Calculated properties

melt-quenched amorphous InGaZnO4 (quench rate 3 K/ps), Ga atom (bonded to 5 O; 3.47 Å from the defect) at interstitial H (charge +1; as a hydroxyl; nearest metals Ga at 2.5 Å, Zn at 2.7 Å, Zn at 2.7 Å, In at 2.8 Å and Zn at 2.8 Å) / HSE06 on r²SCAN geometries (remark: such values missed their lab check; a learned potential made the glass) / C_Q (e²qQ/h) of ⁷¹Ga: 4.7 MHz